DFT results

a near-interface Si dangling-bond defect (two Ge neighbors, one Si neighbor) in HfO2/SiO2/strained Si0.75Ge0.25(001) (lattice-matched in plane to Si) (0.6 Å into the Si0.75Ge0.25 from interface 4, the lower (001) face of Si0.75Ge0.25 against SiO2, total charge 0, reaction: Si• + HF → Si-F + H) was studied in LC-ωPBE (remark: one path at one site in one model; not checked against measurements), where its reaction energy from isolated reactants to isolated products equals 0.40 eV. a threefold-coordinated Ge with two Si and one Ge neighbours and an unpaired dangling bond, near SiO2 on relaxed Si0.75Ge0.25(001) (0.9 Å into the Si0.75Ge0.25 from interface 1, total charge 0, reaction: Ge• + HCl → Ge-Cl + H) was studied in LC-ωPBE (remark: one path at one site in one model; an end point may not be fully relaxed; not checked against measurements), where its reaction energy from isolated reactants to isolated products equals 1.13 eV. a Ga dangling bond (backed by three N) near the interface of Si3N4 on the polar faces of GaN (0.6 Å into the GaN from interface 1, the Ga face, (0001), of GaN against Si3N4, total charge 0, reaction: Ga• + HF → Ga-F + H) was studied in LC-ωPBE (remark: one path at one site in one model; an end point may not be fully relaxed; not checked against measurements), where its reaction energy from isolated reactants to isolated products equals 0.06 eV. a silicon dangling bond with two O back-bonds and one Si back-bond near the SiO2/Si(111) interface (1.4 Å into the amorphous SiO2 from interface 1, total charge 0, reaction: Si• + H2 → Si-H + H) was studied in DFT-HSE06 (remark: one path at one site in one model; an end point may not be fully relaxed; this method missed its lab check), where its reaction energy from isolated reactants to isolated products equals 0.71 eV. Within DFT-r2SCAN, a (Si2Ga)≡N• dangling bond near the Si3N4/polar Al0.25Ga0.75N interfaces (1.1 Å into the amorphous Si3N4 from interface 1, the metal face, (0001), of Al0.25Ga0.75N against Si3N4, total charge 0, reaction: N• + H2 → N-H + H) (remark: one path at one site in one model; not checked against measurements) is found to have a reaction energy from isolated reactants to isolated products of 0.64 eV. DB_Si (back-bonded to 1 Ge + 1 O + 1 Si) in the near-interface region of SiO2/Si0.5Ge0.5(001) with Si0.5Ge0.5 strained in plane to Si (0.7 Å into the Si0.5Ge0.5 from interface 2, total charge 0, reaction: Si• + HF → Si-F + H) was studied in HISS (remark: one path at one site in one model; an end point may not be fully relaxed; not checked against measurements), where its reaction energy from isolated reactants to isolated products equals 0.25 eV. a •N≡Ga3 center near the interface of HfO2 on GaN(0001) (1.2 Å into the GaN from interface 2, the N face, (000-1), of GaN against HfO2, total charge 0, reaction: N• + H2 → N-H + H) was studied in DFT-r2SCAN (remark: one path at one site in one model; not checked against measurements), where its reaction energy from isolated reactants to isolated products equals 0.11 eV. a silicon dangling bond back-bonded to three silicon atoms near the interface of HfSiO4 with Si(001) (0.5 Å into the Si from interface 2, the lower (001) face of Si against HfSiO4, total charge 0, reaction: Si• + HF → Si-F + H) was studied in RPBE (remark: one path at one site in one model; not checked against measurements), where its reaction energy from isolated reactants to isolated products equals 0.50 eV. Within DFT-HSE06, a Ga dangling bond (backed by three As) near the interface of HfO2 on GaAs(110) (1.0 Å into the GaAs from interface 1, the upper (110) face of GaAs against HfO2, total charge 0, reaction: Ga• + H2 → Ga-H + H) (remark: one path at one site in one model; an end point may not be fully relaxed; not checked against measurements) is found to have a reaction energy from isolated reactants to isolated products of 1.44 eV. Within DFT-r2SCAN, a N3≡Ga• dangling bond near the SiO2/GaN polar-face interfaces (0.7 Å into the GaN from interface 1, the Ga face, (0001), of GaN against SiO2, total charge 0, reaction: Ga• + HF → Ga-F + H) (remark: one path at one site in one model; not checked against measurements) is found to have a reaction energy from isolated reactants to isolated products of 0.60 eV. Within LC-ωPBE, a •N≡Ga3 center near the interface of Al2O3 on GaN(0001) (1.1 Å into the GaN from interface 2, the N face, (000-1), of GaN against Al2O3, total charge 0, reaction: N• + H2 → N-H + H) (remark: one path at one site in one model; the dangling bond's spin starts on another atom; not checked against measurements) is found to have a reaction energy from isolated reactants to isolated products of -0.38 eV.